Calculated properties

According to r2SCAN+rVV10, MoCl5 adsorbed on a full inhibitor layer of butanethiol (bound by BuSH + OH* → C4H9S* + H2O; 5.6 per nm²), less one molecule per cell, on Cu2O(100) with a bridging OH density of 5.6 nm⁻², as a model of the native oxide on Cu (1.43 nm² cell) has a closest approach of the molecule's Cl to any surface Cu atom of 2.64 Å, a closest approach of the molecule's Mo to any surface O atom of 2.16 Å, a vertical position of the precursor's Mo atom relative to the topmost non-hydrogen atom of the unperturbed layer, positive above of -2.8 Å and a q_Bader of the adsorbed molecule of -0.99 e.